Computed values

Compound; Symmetry; System; Functional; Remark; Ionization energy [eV]
MgCdSTe; R3m; (112̄0) surface, 8.6-Å-thick slab; AM05; -; 5.37
AgCd₂GaO₄; I4̄2m; (100) surface, 7.7-Å-thick slab; HSE06; -; 7.65
Hf₃Zr₂S₈Te₂; -; sheet; HISS; -; 5.78
RhPoBr; -; neutral Rh vacancy defect in a sheet, supercell size: 36 atoms; HISS; -; 5.92
In₃As₂Sb; Cmc2₁; (110) surface, 13.0-Å-thick slab; HSE06; -; 5.18
SrSiO₃; Pna2₁; (010) surface, 16.9-Å-thick slab; HLE17; -; 6.86
Cd3ZnTe4; Pmc21; (010) surface, 15.6 Å film; PBEsol; -; 5.19
Ba₂Se₃; P1̄; (010) surface, 9.8-Å-thick slab; TASK; -; 3.73
Ag2O3; Fdd2; (110) surface, 16.2 Å film; LDA; -; 6.63
K₂MgH₄; I4/mmm; (100) surface, 10.0-Å-thick slab; TASK; -; 3.69
AgCuAl₂S₄; I4̄2m; (100) surface, 5.3-Å-thick slab; r2SCAN; -; 6.02
HgBr₂; P3̄m1; sheet, 1 monolayer; rev-vdW-DF2; -; 7.09
HgZnSeTe; Pmn2₁; (010) surface, 8.7-Å-thick slab; optPBE-vdW; -; 5.17
SrAu₂SiSe₄; I222; (010) surface, 15.4-Å-thick slab; r2SCAN; -; 5.42
Cr2O3; Immm; (010) surface, 3.9 Å film; r2SCAN; not the ground state; 4.69
SrCa2Te3; Immm; (010) surface, 6.4 Å film; r²SCAN+D3(BJ)-ATM; -; 4.98